{"formula": "the gas-phase dissociative electron attachment e⁻ + CH2BrI → CHBrI + H⁻", "xc": "B2GP-PLYP-D3(BJ)//ωB97X-D3(BJ)", "remark": "not checked against measurements", "thermodynamic threshold energy at 0 K [eV]": 3.52}
{"formula": "gas-phase dissociative ionization e⁻ + GaMe(AsH3) → Ga(AsH3) + CH3⁺ + 2 e⁻", "xc": "B2GP-PLYP-D3(BJ)//ωB97X-D3(BJ)", "remark": "not checked against measurements", "thermodynamic threshold energy at 0 K [eV]": 12.34}
{"formula": "gas-phase dissociative electron attachment e⁻ + ScCp3 → ScCp2⁻ + Cp", "xc": "r²SCAN-D4//ωB97X-D3(BJ)", "remark": "not checked against measurements; a ground state's spin is unsure", "thermodynamic threshold energy at 0 K [eV]": 2.71}
{"formula": "the gas-phase dissociative electron attachment e⁻ + Co2(CO)8 → Co(CO)4⁻ + Co(CO)4", "xc": "r²SCAN-D4//ωB97X-D3(BJ)", "remark": "not checked against measurements", "thermodynamic threshold energy at 0 K [eV]": -1.72}
{"formula": "the gas-phase dissociative electron attachment e⁻ + HfF4(NCMe) → HfF3(NCMe) + F⁻", "case": "NCMe: acetonitrile", "xc": "r²SCAN-D4//ωB97X-D3(BJ)", "remark": "not checked against measurements", "thermodynamic threshold energy at 0 K [eV]": 3.04}
{"formula": "gas-phase dissociative electron attachment e⁻ + AlH2(OMe) → AlH(OMe) + H⁻", "xc": "CCSD(T)//ωB97X-D3(BJ)", "remark": "not checked against measurements", "thermodynamic threshold energy at 0 K [eV]": 2.88}
{"formula": "the gas-phase dissociative electron attachment e⁻ + CF3C≡CF → CF3CC + F⁻", "case": "parent molecule: tetrafluoropropyne", "xc": "CCSD(T)//ωB97X-D3(BJ)", "remark": "not checked against measurements", "thermodynamic threshold energy at 0 K [eV]": 2.25}
{"formula": "electron-attachment-induced dissociation of gaseous BH3(PH3) into H and isomerized BH2(PH3)⁻", "xc": "CCSD(T)//ωB97X-D3(BJ)", "remark": "not checked against measurements", "thermodynamic threshold energy at 0 K [eV]": 0.97}
{"formula": "gas-phase DI process e⁻ + AlH2(NiPr2) → 2e⁻ + AlH2⁺ + NiPr2", "xc": "PBE0-D3(BJ)//ωB97X-D3(BJ)", "remark": "not checked against measurements", "thermodynamic threshold energy at 0 K [eV]": 10.98}
{"formula": "ionizing collision of an electron with a free MoF(NH2) molecule producing Mo(NH2) + F⁺ + 2e", "xc": "B2GP-PLYP-D3(BJ)//ωB97X-D3(BJ)", "remark": "not checked against measurements; a structure keeps a stray imaginary mode", "thermodynamic threshold energy at 0 K [eV]": 22.99}
{"formula": "gas-phase dissociative ionization e⁻ + Zn(OSiMe3)2 → Zn(OSiMe3)⁺ (rearranged) + OSiMe3 + 2 e⁻", "xc": "B2GP-PLYP-D3(BJ)//ωB97X-D3(BJ)", "remark": "not checked against measurements", "thermodynamic threshold energy at 0 K [eV]": 10.56}
{"formula": "the gas-phase dissociative ionization e⁻ + nPrNH2 → CH3CH2CHNH2⁺ + H + 2 e⁻", "case": "parent molecule: propylamine", "xc": "ωB97M-V//ωB97X-D3(BJ)", "thermodynamic threshold energy at 0 K [eV]": 9.34}
{"formula": "gas-phase dissociative electron attachment e⁻ + Si(vinyl)Cl3 → Si(vinyl)Cl2⁻ + Cl", "xc": "r²SCAN-D4//ωB97X-D3(BJ)", "remark": "not checked against measurements", "thermodynamic threshold energy at 0 K [eV]": 2.53}
{"formula": "the gas-phase ion-pair formation e⁻ + BMeEt → BMe⁺ + C2H5⁻ + e⁻", "xc": "B2GP-PLYP-D3(BJ)//ωB97X-D3(BJ)", "remark": "not checked against measurements", "thermodynamic threshold energy at 0 K [eV]": 12.03}
{"formula": "formation of the TiOI⁺/I⁻ ion pair in electron collisions with free TiOI2 molecules", "xc": "ωB97M-V//ωB97X-D3(BJ)", "remark": "not checked against measurements", "thermodynamic threshold energy at 0 K [eV]": 7.92}
{"formula": "Bi⁺ + F + 2e⁻ channel of gas-phase BiF electron ionization", "xc": "B2GP-PLYP-D3(BJ)//ωB97X-D3(BJ)", "remark": "not checked against measurements; an atom's spin-orbit lowering may be too small", "thermodynamic threshold energy at 0 K [eV]": 11.15}